Calculated properties

Formula; Case; Method; Remark; Stable charge state at the VBM of In0.5Ga0.5As [e]; Stable defect charge state at EF = EC of In0.5Ga0.5As [e]
an As dangling bond (backed by one Al, one Ga and one In) with added O near the interface of Al2O3 on As-terminated In0.5Ga0.5As(001); 0.8 Å into the In0.5Ga0.5As from interface 2, the lower As-terminated (001) face of In0.5Ga0.5As against Al2O3; r²SCAN; "one site in one model; shallow levels aren't counted; a lower structure may be missing; the passivant also bonds to other atoms"; 1; -1